Calculated properties

the reaction CH3CHC* → CH2CHC* + H* on Si-terminated TiSi(210) (axes b < c < a) / rev-vdW-DF2 (remark: this method missed its lab check) / ETS − EIS, with the adsorbed reactant as initial state 0.47 eV
scission of surface-bound CHCCHC into surface-bound CCHC and CH on Ir(111) / optB88-vdW//rev-vdW-DF2 (remark: the same calculation in rev-vdW-DF2 missed its lab check; a much lower path may exist) / ETS − EIS, with the adsorbed reactant as initial state 1.29 eV